First-principles data

Calculations on tetragonal Sc2S in P4/nmm with r2SCAN-L yield a V/N of 20.3 Å³/atom.
Calculations on tetragonal Ca4PbTe5 in I4/mmm with r2SCAN yield an a of 4.538 Å, a c of 32.11 Å, a density ρ of 5.050 g/cm³ and an average nearest-neighbor distance ⟨dNN⟩ of 3.192 Å.
With PET-OMAD-S (machine-learned potential), we obtain for monoclinic ScGaN2 in P2/m (-2.4% (100) biaxial strain) an E(ε) − E(0) of 17.45 meV/atom and an average in-plane stress (tensile positive) of -11.66 GPa.
Calculations on tetragonal Si5CGe4 in I-4m2 (at 12 GPa) with MACE-MPA-0 (machine-learned potential) (remark: without LO-TO splitting) yield a highest-frequency Γ mode without LO–TO splitting of 564 cm-1.
With r2SCAN, we obtain for orthorhombic YCu3AgZn2 in Fmm2 an enthalpy of formation of -0.20 eV/atom.
Calculations on Hf2Zr3NbN6 in P-6m2 with PBEsol+DMFT yield a highest long-lived on-site d-electron moment in the paramagnetic (PM) phase of 0.065 Bohr magnetons, a maximum equal-time d-shell moment of 1.581 Bohr magnetons and a QP mass enhancement of 1.011.
Calculations on rhombohedral MgCdS2 in R3m (-0.75% (0001) biaxial strain) with HSE06 yield a computed bandgap of 2.97 eV.
Calculations on trigonal Ba2MgO3 in P-3m1 with PBEsol+D3(BJ) (remark: without LO-TO splitting) yield a highest-frequency Γ mode without LO–TO splitting of 490 cm-1.
With PET-OMat-S (machine-learned potential), we obtain for tetragonal Ti2MoCu in P4/mmm a lowest Γ-point phonon frequency excluding acoustic modes (imaginary reported as negative) of 124.8 cm-1.
Calculations on Ti2VPt in P4/mmm with HSE06 yield a lowest Γ-point phonon frequency excluding acoustic modes (imaginary reported as negative) of 144.2 cm-1.
Calculations on hexagonal SrPt2Cu3 in P6/mmm (same cell size and shape as SrPt2Au3) with r2SCAN yield a c-axis resistivity–mean free path product of 11.02 10⁻¹⁶ Ω m².
With PBEsol, we obtain for beta-SrCN2 in R-3m an enthalpy of formation of -0.91 eV/atom. Experimentally, SrCN2 (phase not stated) has a formation enthalpy of -72.5 kcal/mol, or -0.786 eV/atom (298 K).